Relaxed structures from a DFT study of interstitial O near the interface of orthorhombic Hf0.5Zr0.5O2(100) on amorphous SiO2

They can include metastable forms and reference structures, such as a clean host or a free molecule. Learned potentials proposed many of the starting structures, and made any amorphous part.

A periodic cell (Hf50O349Si74Zr50, charge -2), relaxed in HSE06:
523
Lattice="11.3553 11.343 0 -11.2586 11.343 0 0 0 25.8547" pbc="T T T"
O -1.62 7.986 0.029
O -1.563 19.32 0.027
O -0.103 10.251 0.052
O 6.794 12.402 0.147
O -0.047 21.582 0.058
O 2.883 5.998 0.174
O 4.955 7.641 0.249
O -4.515 12.404 0.186
O 2.939 17.343 0.165
O 0.344 6.784 0.327
O -6.351 7.647 0.25
O -4.038 8.85 0.266
O 7.269 8.842 0.259
O -1.945 13.225 0.279
O 9.365 13.214 0.257
O 0.406 18.124 0.324
O -8.847 10.924 0.39
O 2.449 10.926 0.375
O -6.354 15.48 0.404
O 4.967 15.494 0.39
Zr -2.195 4.121 0.949
Hf 1.093 4.974 0.964
Zr -8.849 13.175 0.965
Zr 2.455 13.173 0.968
Zr -2.143 15.467 0.963
Hf 1.151 16.318 0.974
Hf -7.744 9.304 1.097
Hf 3.56 9.309 1.089
Zr -0.014 8.595 1.217
Zr 0.037 19.928 1.222
Zr 4.651 5.834 1.316
Zr -4.471 10.69 1.302
Zr 6.835 10.695 1.279
Hf 5.96 14.128 1.346
Zr 4.695 17.181 1.319
Hf -3.082 7.399 1.417
Hf -0.801 11.946 1.447
Hf 10.506 11.94 1.436
Hf -5.35 14.127 1.371
Hf -3.031 18.738 1.412
O 8.789 10.742 1.739
O -0.402 3.706 1.833
O -2.516 10.75 1.755
O -7.019 12.959 1.786
O 4.289 12.969 1.779
O -0.349 15.051 1.845
O -4.72 6.215 1.879
O 1.857 8.461 1.891
O -4.663 17.543 1.87
O 1.909 19.801 1.897
O 2.01 3.408 2.43
O -5.989 10.084 2.419
O 5.321 10.09 2.403
O -3.572 14.668 2.432
O 2.056 14.748 2.441
O 7.726 14.674 2.412
O 0.929 1.088 2.452
O 0.976 12.433 2.459
O -2.426 5.612 2.586
O -1.403 7.93 2.571
O -2.37 16.954 2.59
O -1.357 19.273 2.574
O 3.196 5.585 2.659
O -7.158 7.915 2.681
O 4.147 7.921 2.67
O -0.284 10.232 2.696
O 6.52 12.369 2.718
O 3.231 16.929 2.657
O -0.237 21.575 2.694
O -4.79 12.365 2.754
O 0.7 6.147 2.929
O 0.744 17.497 2.937
O -3.822 8.7 2.963
O 7.486 8.687 2.96
O -8.292 10.738 3.022
O 3.015 10.747 3.014
O -5.968 15.399 2.992
O 5.329 15.405 2.981
O -1.524 1.632 3.083
O -1.47 12.977 3.102
Zr 0.25 2.849 3.616
Zr 2.418 7.325 3.63
Zr -6.669 11.85 3.63
Zr 4.648 11.861 3.62
Zr 0.296 14.194 3.628
Zr 2.464 18.673 3.64
Zr -4.255 5.123 3.658
Zr -2.04 9.693 3.744
Zr 9.262 9.695 3.738
Zr -4.198 16.464 3.664
Hf 3.426 4.081 4.021
Hf -1.005 6.296 4.024
Hf -5.656 8.592 3.985
Hf 5.651 8.593 3.971
Hf -10.052 10.88 3.989
Hf 1.26 10.879 3.987
Hf -3.312 13.157 4.034
Hf 7.99 13.16 4.009
Hf 3.468 15.427 4.024
Hf -0.958 17.65 4.035
O 3.549 13.34 4.449
O -0.968 4.244 4.507
O -5.472 6.539 4.478
O 5.831 6.535 4.464
O 1.26 8.8 4.502
O -3.196 11.108 4.535
O 8.092 11.11 4.506
O -7.746 13.34 4.453
O -0.914 15.593 4.523
O 1.305 20.141 4.51
O 0.51 1.284 5.008
O -6.239 10.348 5.034
O 5.057 10.344 5.016
O 0.554 12.626 5.022
O 7.335 14.905 5.04
O 2.757 5.816 5.112
O -1.738 8.091 5.059
O -3.958 14.908 5.057
O 2.796 17.167 5.125
O -1.689 19.447 5.068
O 1.676 3.554 5.205
O -2.832 5.821 5.223
O 1.724 14.9 5.23
O -2.783 17.175 5.225
O -7.351 8.083 5.282
O 3.952 8.075 5.266
O -0.584 10.374 5.278
O -5.054 12.636 5.341
O 6.22 12.642 5.295
O -0.534 21.719 5.267
O 0.197 6.54 5.699
O -4.33 8.827 5.667
O 6.964 8.827 5.661
O -8.823 11.097 5.702
O 2.479 11.098 5.699
O -2.079 13.376 5.75
O 9.215 13.375 5.719
O -6.568 15.608 5.699
O 4.728 15.621 5.698
O 0.234 17.888 5.718
Zr -2.205 4.077 6.302
Zr 4.574 6.343 6.29
Zr 0.074 8.625 6.284
Zr -4.456 10.89 6.305
Zr 6.843 10.899 6.284
Zr 2.337 13.146 6.286
Zr -8.954 13.154 6.286
Zr -2.155 15.436 6.311
Zr 4.611 17.694 6.305
Zr 0.115 19.992 6.297
Hf -3.186 7.422 6.607
Hf -7.668 9.693 6.635
Hf 3.634 9.675 6.615
Hf -0.903 11.976 6.622
Hf 10.405 11.982 6.606
Hf 5.89 14.224 6.646
Hf -3.137 18.793 6.615
Hf 1.364 5.134 6.652
Hf -5.403 14.225 6.671
Hf 1.401 16.491 6.672
O -0.371 4.005 7.146
O -4.893 6.252 7.116
O 1.911 8.57 7.134
O 8.674 10.829 7.133
O -4.83 17.598 7.102
O 1.963 19.917 7.136
O -2.632 10.842 7.185
O -7.121 13.091 7.172
O 4.156 13.109 7.171
O -0.32 15.339 7.171
O 0.819 1.153 7.562
O -1.412 7.949 7.642
O -5.904 10.238 7.65
O 5.389 10.236 7.632
O 0.866 12.483 7.591
O 3.141 5.669 7.67
O -3.627 14.787 7.712
O 7.653 14.782 7.695
O 3.18 17.021 7.698
O -1.361 19.325 7.657
O -2.551 5.692 7.847
O -0.28 10.22 7.833
O -2.481 17.054 7.847
O -0.225 21.595 7.843
O 2 3.399 7.881
O -7.056 7.995 7.887
O 4.253 7.979 7.864
O 6.527 12.51 7.898
O 2.016 14.756 7.938
O -4.743 12.515 7.983
O -1.552 1.741 8.348
O 0.755 6.265 8.329
O -3.791 8.579 8.316
O 7.518 8.571 8.325
O 3.047 10.838 8.347
O 0.795 17.64 8.34
O -8.249 10.839 8.375
O -1.487 13.122 8.407
O -6.003 15.327 8.395
O 5.273 15.316 8.401
Zr 0.191 2.877 8.934
Zr -4.379 5.216 8.922
Zr 2.502 7.407 8.901
Zr -2.083 9.719 8.894
Zr 9.227 9.807 8.918
Zr 4.776 11.994 8.938
Zr -4.316 16.577 8.912
Zr 2.521 18.812 8.904
Zr -6.532 12.005 8.978
Zr 0.215 14.241 8.957
Hf -1.085 6.375 9.207
Hf 1.217 10.813 9.16
Hf -10.097 10.879 9.205
Hf -1.055 17.818 9.204
Hf 3.424 4.037 9.345
Hf -5.608 8.715 9.296
Hf 5.698 8.689 9.273
Hf 7.968 13.239 9.297
Hf -3.325 13.276 9.356
Hf 3.457 15.406 9.35
O -5.608 6.621 9.688
O 5.693 6.603 9.668
O 1.224 8.762 9.659
O 1.225 20.148 9.664
O -1.033 4.331 9.805
O 8.07 11.217 9.826
O -0.923 15.739 9.829
O -2.977 11.286 9.964
O 3.552 13.327 9.963
O -7.686 13.353 9.972
O 0.751 1.296 10.06
O 0.665 12.558 10.103
O 2.767 5.816 10.238
O -1.708 8.121 10.226
O -6.117 10.485 10.236
O 5.1 10.453 10.207
O 2.764 17.202 10.257
O -1.669 19.572 10.255
O -2.904 5.94 10.412
O -0.588 10.346 10.368
O 7.318 15.029 10.394
O -3.929 15.071 10.395
O -2.835 17.356 10.405
O -0.59 21.865 10.426
O 1.57 3.59 10.497
O -7.419 8.235 10.561
O 3.873 8.186 10.554
O -5.034 12.803 10.629
O 6.165 12.81 10.56
O 1.644 14.907 10.629
O -4.266 8.957 10.93
O 9.2 13.488 10.94
O 0.034 6.498 11.023
O 6.911 8.897 10.952
O -6.578 15.641 11.048
O 4.684 15.676 11.038
O 0.057 17.959 11.011
O -9.056 10.865 11.145
O 2.286 10.87 11.109
O -2.074 13.572 11.123
Zr 0.119 8.611 11.441
Zr -2.284 4.216 11.478
Zr 4.453 6.388 11.45
Zr 2.22 12.908 11.502
Zr -2.209 15.649 11.488
Zr 4.489 17.791 11.456
Zr 0.151 20.121 11.461
Zr 6.655 10.95 11.595
Hf -1.262 11.755 11.648
Zr -9.086 13.035 11.585
Zr -4.556 10.966 11.68
Hf -3.075 7.539 11.835
Hf 1.252 16.65 11.847
Hf 1.224 5.128 11.948
Hf -3.035 18.946 11.856
Hf 9.915 11.833 11.981
Hf -5.311 14.399 12.123
Hf 5.923 14.4 12.074
O -4.935 6.405 12.152
O -4.869 17.701 12.158
O 1.789 8.292 12.321
Hf 3.346 9.492 12.296
Hf -8.002 9.589 12.347
O 1.839 19.652 12.306
O -0.484 3.917 12.525
O 8.358 10.792 12.475
O -0.395 15.354 12.521
O 0.427 1.461 12.594
O -2.834 11.126 12.578
O 0.32 12.843 12.6
O 2.964 5.921 12.807
O 3.028 17.196 12.822
O -1.421 8.186 12.887
O -0.344 10.34 12.937
O -7.719 12.318 12.938
O -1.344 19.523 12.902
O 2.197 3.373 12.966
O -2.529 5.791 12.979
O 3.512 12.386 12.96
O -2.466 17.178 12.985
O -0.296 21.679 13.04
O -6.108 10.389 13.095
O 5.128 10.408 13.06
O -5.112 12.6 13.125
O 6.128 12.608 13.076
O -6.696 7.748 13.206
O 4.634 7.742 13.185
O -3.723 15.153 13.218
O 7.428 15.196 13.194
O 1.935 14.635 13.282
Si 0.327 14.227 13.408
O -1.807 1.834 13.498
Si -0.396 2.573 13.462
O -4.009 8.294 13.523
Si 6.109 7.211 13.573
Si -5.203 7.259 13.572
O 7.295 8.252 13.565
O -6.548 14.795 13.628
O 4.575 14.785 13.565
O 0.786 5.827 13.82
Si -6.415 11.862 13.777
Si 4.836 11.869 13.75
O 0.838 17.216 13.78
Si -0.969 9.293 14.009
Si -3.508 5.161 14.127
Si -3.415 16.508 14.138
Si -0.929 20.592 14.065
Si 3.218 3.527 14.239
O -8.617 9.886 14.235
O 2.724 9.866 14.18
Si 2.269 6.124 14.328
Si 2.315 17.495 14.32
Si 3.212 14.875 14.375
O -4.814 6.047 14.617
O -4.758 17.337 14.615
O 0.304 8.752 14.827
O 0.205 2.787 14.921
O -0.225 14.022 14.865
O 0.339 20.055 14.892
O 2.964 4.888 15.096
O -2.097 9.599 15.131
O 2.514 7.442 15.211
Si 1.881 8.935 15.172
O 9.181 9.575 15.154
O 2.943 16.256 15.161
O 2.57 18.797 15.219
Si 1.911 20.284 15.229
O -6.44 12.039 15.404
O 4.822 12.029 15.379
O -8.331 13.721 15.367
O -2.623 4.982 15.474
O 2.94 13.733 15.495
O -2.535 16.357 15.488
O 0.393 11.64 15.991
O -10.818 11.673 16.037
Si -0.041 1.86 16.207
Si -0.208 13.115 16.197
Si -7.137 13.221 16.31
O -1.774 7.34 16.449
Si 4.186 13.182 16.354
O -1.631 1.762 16.532
O -6.177 14.526 16.535
O 5.176 14.467 16.547
O -1.728 18.709 16.513
Si -2.071 8.929 16.617
O -1.759 12.935 16.609
Si -1.887 5.749 16.708
O 1.797 9.561 16.691
Si -1.847 17.121 16.747
Si -2.05 20.296 16.655
O 1.814 20.886 16.757
O -0.494 4.993 17.046
Si 0.557 10.489 17.143
O -0.456 16.361 17.09
Si 0.59 21.861 17.182
O 0.583 13.977 17.312
O 0.679 2.666 17.414
O -3.494 9.134 17.424
O 7.779 9.148 17.447
O -0.841 9.67 17.393
O -3.758 14.435 17.36
O 7.608 14.368 17.371
O -0.829 21.067 17.408
O -7.597 12.79 17.823
Si 8.881 13.519 17.83
Si -5.227 14.939 17.762
Si 6.146 14.874 17.772
O 3.75 12.743 17.863
Si -2.563 13.515 17.877
Si -0.165 3.833 18.143
O -2.658 5.563 18.105
Si -0.175 15.147 18.135
O -2.641 16.911 18.124
O 6.176 16.449 18.172
O -5.174 16.513 18.177
O 0.874 11.319 18.504
O -10.517 11.349 18.555
O 8.367 12.204 18.605
O -1.501 3.106 18.742
O -3.177 12.282 18.703
O -1.518 14.428 18.724
Si -4.203 8.902 18.887
Si 7.072 8.92 18.912
Si -3.946 5.792 19.009
O -5.719 14.098 19.05
Si -3.929 17.162 19.023
O 5.653 14.036 19.063
O 5.458 9.044 19.205
O -5.815 9.056 19.179
O -3.988 7.365 19.287
O 7.323 7.39 19.323
Si -7.045 13.212 19.303
Si 4.32 13.17 19.336
O 0.686 4.399 19.361
O 0.716 15.644 19.361
O 1.317 6.939 19.727
O 1.357 18.204 19.696
O -3.483 9.94 19.899
O 7.76 9.989 19.909
Si 0.332 10.962 19.981
Si -2.796 11.394 19.99
Si 8.538 11.397 19.984
O 0.654 20.676 20.037
Si 0.362 22.245 20.028
O 0.566 9.39 20.105
O -1.221 11.258 20.098
O 4.725 11.84 20.13
O -6.622 11.887 20.104
O 10.07 11.123 20.296
O -3.814 5.073 20.444
Si 1.194 5.476 20.403
O -8.19 8.688 20.412
O -7.987 14.029 20.362
O 3.384 13.997 20.387
O -3.798 16.415 20.441
Si 1.221 16.749 20.39
O 3.097 8.762 20.47
Si 1.565 8.266 20.617
Si -6.588 8.796 20.603
Si 4.704 8.797 20.64
Si 1.63 19.543 20.566
O 2.661 5.123 20.944
O 2.684 16.406 20.941
O 1.052 11.796 21.145
O -10.233 11.725 21.167
O 7.997 12.315 21.176
O 5.145 15.718 21.22
O -3.256 12.193 21.291
O -6.171 15.661 21.25
Si 3.562 3.897 21.433
O 5.197 7.443 21.38
O -6.076 7.465 21.369
Si 3.642 15.231 21.439
O 0.209 5.555 21.689
O 5.102 9.941 21.72
O -6.23 9.963 21.669
Si -6.583 11.527 21.685
Si 4.738 11.502 21.716
Si -4.668 15.948 21.713
Si 6.646 15.98 21.712
O 0.246 16.857 21.682
O 1.071 7.974 22.134
O 1.13 19.274 22.087
O -3.995 14.595 22.258
O 7.274 14.624 22.295
O 3.317 11.745 22.384
O -7.981 11.768 22.398
Si -4.012 13 22.43
Si 7.289 13.025 22.407
O -5.517 12.43 22.493
O 5.797 12.42 22.517
Si -9.556 11.967 22.593
Si 1.747 11.994 22.575
O -4.79 5.789 22.847
O -4.754 17.1 22.85
Si 0.519 17.964 22.843
Si 0.464 6.648 22.861
Si -5.825 7.037 22.913
Si 5.474 7.008 22.919
O 3.331 3.645 23.02
O 3.441 14.984 23.033
O 1.373 2.098 23.173
O 1.454 13.472 23.163
O 4.103 6.663 23.679
O -0.9 6.784 23.705
O -10.054 10.886 23.7
O 1.226 10.923 23.683
O 4.155 18.032 23.663
O -0.837 18.113 23.7
O -5.131 8.236 23.771
O 6.18 8.204 23.771
O -3.196 12.728 23.802
O 8.134 12.727 23.76
O 1.628 6.233 23.878
O 1.688 17.569 23.864
Si 2.483 2.834 24.143
Si 2.565 14.186 24.149
Si 2.845 6.946 24.693
Si 2.896 18.293 24.685
O -7.963 13.076 24.978
O 3.356 13.072 24.983
O 2.689 8.474 25.179
O 2.734 19.818 25.182
Si -1.113 6.448 25.294
Si -5.424 8.681 25.28
Si 5.884 8.668 25.274
Si -10.154 11.078 25.285
Si 1.14 11.094 25.274
Si -3.331 13.243 25.302
Si 7.987 13.236 25.267
Si -1.052 17.784 25.292
O 1.854 3.574 25.495
O -0.624 4.806 25.536
O 1.925 14.92 25.501
O -0.565 16.143 25.546
O 5.215 10.094 25.647
O 7.505 14.738 25.628
O -6.092 10.104 25.664
O -3.812 14.745 25.655
O 0.593 1.202 25.788
O -2.662 5.9 25.834
O 0.635 12.558 25.791
O -2.604 17.236 25.832
